Formula & Symmetry & System & Method & Remark & Result \\
\hline
amorphous Ga-Zn oxide (Ga:Zn = 5:1) & - & Ga atom (bonded to 4 O; 2.68 Å from the defect) at an O vacancy (charge +2; the missing O was bonded to 3 Ga; nearest metals Ga at 2.0 Å, Ga at 2.1 Å, Ga at 2.7 Å, Ga at 2.7 Å and Zn at 3.2 Å) & LAK on r2SCAN geometries & such values missed their lab check; a learned potential made the glass & nuclear quadrupole coupling constant C_Q of ⁷¹Ga 13.4 MHz \\
clean silver (111) surface & - & ordered monolayer of the carboxylic acid C7H5F9O2 (R-COOH → RCOO* + ½ H2, R = 1H,1H,2H,2H-perfluorohexyl), 2.32 × 10¹⁴ molecules/cm², 1 per cell & rev-vdW-DF2 & - & tail gauche bond count 0 per cell; average number of bonds to the surface 3 per molecule; mean molecule–substrate oxygen–silver bond distance 2.38 Å \\
HfZrO4 & P21 & Y on Zr's site, an ordered alloy & DD-RSH-CAM & - & off-centre displacement of the Y atom at charge +1 0.07 Å \\
bare Cu(111) & - & reaction W(CO)5* → W(CO)4* + CO* (further dissociation; following W(CO)6 → W(CO)5* + CO*; the grafted W is bonded to four Cu of the surface), 0.88 nm² cell & r2SCAN+rVV10 & - & Bader charge of the reacting W atom at the transition state 1.35 e; Bader charge of the reacting C atom at the transition state 0.92 e \\
monoclinic ZrO2(-111) hydroxylated to 4.5 bridging OH/nm² & - & reaction O-H* + HfCp(NMe2)3 → O-Hf(C5H5)(NMe2)2* + HNMe2 (first ligand exchange), computational cell spanning 1.33 nm^2 & r2SCAN+rVV10 & - & d_Hf–O (newly formed bond, final state) 1.95 Å \\
NiSi & Pnma & As-N pair (As on Si's site and N off-centre on a vacant Ni site), MnP type structure, 96-site supercell & r²SCAN & - & d(As–N) in the lowest-energy structure found 3.14 Å \\
Si on C's site near the interface of nitrided SiO2 on the polar faces of 4H-SiC & - & 0.7 Å into the 4H-SiC from interface 1, the Si face, (0001), of 4H-SiC against nitrided SiO2, at a site bonded to 4 Si & HSE06 & one site in one model; one charge is only metastable; includes a wider rearrangement of the stack; its rebonding leaves an atom further out short of a bond; not converged with the cell's size; this method missed its lab check; includes rebonding & mass-weighted displacement ΔQ between charge states +4 and +2 24.4 amu^½ Å \\
pristine Co(0001) & - & band of the symmetric Co-Mo stretch of Mo bonded to three Cl, five Co and O (mixed with the motion of the slab's own bonds; one mode per cell) at the reacting site after the step MoOCl4 → MoOCl3* + Cl*, slab model with a cell area of 0.8 nm² & r2SCAN+rVV10 & the product may have lower forms & mean bond distance of the stretching bonds 2.278 Å; Cartesian force constant of the bonded pair projected onto the bond axis 6.5 eV/Å² \\
3C-silicon carbide & - & V_C–B_Si pair, 3C polytype, charge +1, C3v symmetry, local vibrational mode: the only one, mostly of atoms other than the defect's B, 2-fold degenerate, in a phonon gap & r²SCAN & its lab check passed, but had no case like this & ω_harm 696 cm^-1; harmonic vibrational frequency with the defect's ¹¹B replaced by ¹⁰B 698 cm^-1 \\
gallium nitride & - & Li_i–Mn_Ga pair, q = 0, S = 5/2, approximate Cs symmetry & HSE06 & - & spin population summed over all Ga atoms 0.11 electrons; spin population summed over all Li atoms 0.04 electrons; spin population summed over all Mn atoms 4.53 electrons; spin population summed over all N atoms 0.32 electrons \\
hexagonal tantalum disilicide & No. 180 & V_Si–P complex, P coordinated by 5 Ta and 7 Si & r²SCAN & - & shortest P-Ta interatomic distance 2.56 Å; shortest P-Si interatomic distance 2.58 Å; d(P–V_Si) with the vacancy at the nearest ideal Si site 0.04 Å \\
(0001) surface of AlN with an F : top-Al ratio of 3 : 4, loaded with 6.0 HF/nm² & - & reaction HF(g) → HF(surface, split or whole), in-plane supercell area: 1.00 nm2 & (RPA+rSE)@PBEsol//r2SCAN+rVV10 & not checked against measurements; a rebuilt layer, which a real surface needn't reach; the polar slab has an unscreened field & cumulative average reaction energy up to this coverage, starting from zero -2.16 eV \\